Computed values

At the DFT-r2SCAN level, Ca6 Ge1 N2 Se1 (space group No. 65) shows a m<sub>h</sub>* along the heaviest direction of 0.86 m_e, a hole density-of-states effective mass of 0.42 m_e, an energy separation to the next band at the valence band maximum of 0.10 eV and a smallest separation ΔE<sub>min</sub> to the next band for near-edge hole states of 0.03 eV.
At the r²SCAN+rVV10 level, Cu3 Hf1 Li1 Te4 (space group No. 215) shows a mean atomic volume of 25.4 A^3/atom.
According to isotropic Eliashberg theory in PBEsol, Ca1 Pd3 (space group No. 221) has a superconducting critical temperature T<sub>c</sub> from the isotropic Eliashberg equations of 0.0 K.
According to DFT-HSE06, CsMoAsO6 (space group P43) has a calculated E<sub>g</sub> of 3.32 eV.